Computed values

Within rev-vdW-DF2, the band of the N-H stretch of NH bonded to N and Ru (one mode per cell) at the reacting site after the step O-Ru(EtCp)* + N2H4 → O-Ru(NHNH2)* + EtCpH (earlier: Ru(EtCp)(dmpd) binds at O-H and loses dmpd as Hdmpd; dmpd = 2,4-dimethylpentadienyl) on α-cristobalite SiO2(101) with 4.9 single silanols per nm² (1.6 nm² cell) (remark: not checked against measurements; the product may have lower forms) is found to have an out-of-plane IR intensity per cell of 5.2 km/mol.
The band of the bend of GeH bonded to two Si (mixed with the bend of H bonded to Ge and Si; the higher in wavenumber of 2 such; one mode per cell) at the reacting site after the step H* + H* → H2(g) (with both atoms from the first of two neighbouring top atoms that aren't dimerised (SiH-H and GeH-H); each site atom also has an outer H) on Si(001)-2x1 with a chemisorbed H layer (computational cell 2.4 nm² in area) was studied in r2SCAN+rVV10 (remark: not checked against measurements; the product may have lower forms), where its out-of-plane IR intensity per cell equals 0.0 km/mol.
The band of the N-H stretch of hydrogen-bonded NH bonded to Hf and Si (one mode per cell) at the reacting site after the step N-H* + HfCl4 → N-HfCl3* + HCl on β-Si3N4(10-10) covered with NH2 (4.5 nm⁻²) and NH (4.5 nm⁻²) (computational cell 1.3 nm² in area) was studied in rev-vdW-DF2 (remark: not checked against measurements; the product may have lower forms), where its out-of-plane IR intensity per cell equals 0.7 km/mol.